DFT results

DFT-r2SCAN predicts that a Zn atom (bonded to 4 O; 3.48 Å from the defect) at an O vacancy (charge +2; the missing O was bonded to 1 Ga and 2 Zn; nearest metals Zn at 2.3 Å, Zn at 3.0 Å, Ga at 3.4 Å, Zn at 3.5 Å and Ga at 3.6 Å) in amorphous InGaZnO4 (remark: not checked against measurements; a learned potential made the glass; includes a lasting rearrangement of the glass; without the cell's charged background, about 0.2 eV higher per unit of positive charge; with the core hole its sign may differ) has an initial-state Zn 1s core-level binding energy shift relative to the Zn average in the defect-free film of -0.24 eV and an initial-state Zn 1s core-level binding energy shift relative to the same atom in the defect-free structure of -0.51 eV.